LDA predicts that ZrTaIr2Si2 (space group P2_1/m, no. 11) has an electronic DOS in a window of about ±0.4 eV centered on the Fermi energy of 0.482 states/eV per atom. LDA gives AlGa (space group Amm2) an electronic DOS in a window of about ±0.4 eV centered on the Fermi energy of 0.373 states/eV per atom. PBEsol predicts that Cd substituting for Cu in La2AuCu2 (space group P4/mbm) (1 in 12) has an electronic DOS in a window of about ±0.4 eV centered on the Fermi energy of 0.827 states/eV per atom. MS-PBEl predicts that the V_Mo^× defect (5-fold site) in Ta3WMo2N4 (space group P4mm, no. 99) (40-atom supercell) has an electronic DOS in a window of about ±0.4 eV centered on the Fermi energy of 0.369 states/eV per atom. PBEsol predicts that a neutral Mn-on-Rh antisite in MnRhAs (space group P63mc) (36-atom cell) (remark: doubtful) has an electronic DOS in a window of about ±0.4 eV centered on the Fermi energy of 0.549 states/eV per atom, a spin polarisation in the vicinity of the Fermi level of -5.18 %, a net spin magnetisation per cell of 39.18 μB and a largest local magnetic moment (spin contribution) of 3.462 μB. rev-vdW-DF2 predicts that a neutral Ru vacancy in RuRh3Al4 (space group Pmmm) (32-atom cell) has an electronic DOS in a window of about ±0.4 eV centered on the Fermi energy of 0.257 states/eV per atom. r2SCAN predicts that the Cu_Al^× defect in Nb2Cu3Al (space group P6_3/mmc, no. 194) (36-atom supercell) has an electronic DOS in a window of about ±0.4 eV centered on the Fermi energy of 0.789 states/eV per atom, a spin polarisation in the vicinity of the Fermi level of -36.86 %, a net spin magnetisation per cell of 10.84 μB and a largest local magnetic moment (spin contribution) of 0.752 μB. PBEsol predicts that Sc2Hf3Co2 (space group P-1) has an electronic DOS in a window of about ±0.4 eV centered on the Fermi energy of 1.108 states/eV per atom. rVV10 predicts that Hf4In2BN (space group P-3m1, no. 164) has an electronic DOS in a window of about ±0.4 eV centered on the Fermi energy of 0.392 states/eV per atom. HSEsol predicts that YCoC (space group P4_2/mmc, no. 131) has an electronic DOS in a window of about ±0.4 eV centered on the Fermi energy of 0.219 states/eV per atom, a spin polarisation in the vicinity of the Fermi level of 21.95 % and a largest local magnetic moment (spin contribution) of 1.816 μB. HSE06 predicts that Te substituting for Se in Y3Se2 (space group P-3m1) (1 in 14) has an electronic DOS in a window of about ±0.4 eV centered on the Fermi energy of 0.572 states/eV per atom. r²SCAN+SOC gives a neutral Sc vacancy (8-fold site) in Sc4IrPt2Zn (space group R-3m) (32-atom cell) an electronic DOS in a window of about ±0.4 eV centered on the Fermi energy of 0.428 states/eV per atom. TASK predicts that a neutral Pd vacancy (8-fold site) in LaPd2Al4Si (space group P4/nmm) (32-atom cell) has an electronic DOS in a window of about ±0.4 eV centered on the Fermi energy of 0.314 states/eV per atom. HSE06 gives Sc4Mo4B3C3 (space group P-1, no. 2) an electronic DOS in a window of about ±0.4 eV centered on the Fermi energy of 0.356 states/eV per atom and a mixing energy relative to Sc2Mo2C3 and Sc2Mo2B3 in the C2/m structure of 13.53 meV/atom. r²SCAN+rVV10+SOC gives MgYAl4 (space group P-3m1, no. 164) an electronic DOS in a window of about ±0.4 eV centered on the Fermi energy of 0.426 states/eV per atom. r²SCAN+rVV10 predicts that Ag substituting for Ni in NiP2 (space group Pnnm) (25% Ag) has an electronic DOS in a window of about ±0.4 eV centered on the Fermi energy of 0.338 states/eV per atom. SOGGA predicts that the O_C defect in Y2MnAuC (space group P4/mmm, no. 123) (1 out of 6) has an electronic DOS in a window of about ±0.4 eV centered on the Fermi energy of 0.658 states/eV per atom, a net spin magnetisation per cell of 0.001 μB and a largest local magnetic moment (spin contribution) of 2.951 μB. rVV10 gives Ge2BiInTe5 (space group P3m1) an electronic DOS in a window of about ±0.4 eV centered on the Fermi energy of 0.334 states/eV per atom. optB86b-vdW gives Cu3Au-type Ni3Sn an electronic DOS in a window of about ±0.4 eV centered on the Fermi energy of 0.853 states/eV per atom. r2SCAN gives Bi substituting for As in Cu3AsTe4 (space group I-42m) (1 in 4) an electronic DOS in a window of about ±0.4 eV centered on the Fermi energy of 0.426 states/eV per atom. N12 predicts that the V_Co^× defect in a sheet of CoPtSe4 (36-atom supercell) has an electronic DOS in a window of about ±0.4 eV centered on the Fermi energy of 0.473 states/eV per atom. PBEsol predicts that Nb substituting for Ti in TiTaW2Mo4 (space group R-3m) (16.7% Nb) has an electronic DOS in a window of about ±0.4 eV centered on the Fermi energy of 0.581 states/eV per atom. TM predicts that O substituting for C in Sc5C (space group R-3m) (1 in 4) has an electronic DOS in a window of about ±0.4 eV centered on the Fermi energy of 1.274 states/eV per atom. EV93 predicts that CaZr2Pd9 (space group P4/mmm, no. 123) has an electronic DOS in a window of about ±0.4 eV centered on the Fermi energy of 0.407 states/eV per atom.